Calculated properties

compound & case & functional & remark & ¹⁷O quadrupole coupling constant (C_Q) [MHz] \\
\hline
InGaZnO$_4$ (amorphous, quench rate = 270 K/ps) & O atom (bonded to 1 In and 2 Ga at 1.86 to 2.34 Å), defect-free, quenched sample 5 & HSE06 on r²SCAN geometries & such values missed their lab check; a learned potential made the glass & 4.71 \\